First-principles data

formula	system	method	remark	result
Si(111), with one H on each top Si atom	etch step (*Si)GeH2F + HF(g) + H2O(g) → *SiH + GeH2F2(g) + H2O(g) (HF breaking the last Ge-Si back bond, with H2O as the proton's relay), 1.15 nm² cell	transition-state theory on HSE06-D3(BJ)//r2SCAN+rVV10 with a ωB97M-V cluster correction	r2SCAN+rVV10 missed its lab check on barriers	log10 of the rate constant in s⁻¹ for reaction from the adsorbed state at 25 °C -24.8; log10 of the rate constant in s⁻¹ for reaction from the adsorbed state at 250 °C -9.7; log10 of the rate constant in s⁻¹ for reaction from the adsorbed state at 600 °C -1.7
α-cristobalite SiO2(101) with 4.9 single silanols per nm²	reaction O-Ta(NMe2)4* + H2O → O-Ta(NMe2)3(OH)* + HNMe2 (co-reactant's ligand exchange; following O-H* + Ta(NMe2)5 → O-Ta(NMe2)4* + HNMe2; the grafted Ta is bonded to one O of the surface), 1.63 nm² cell	transition-state theory on ωB97M-V//r2SCAN+rVV10	r2SCAN+rVV10 missed its lab check on barriers	log10 of the rate constant in s⁻¹ from the adsorbed state at 400 °C 10.4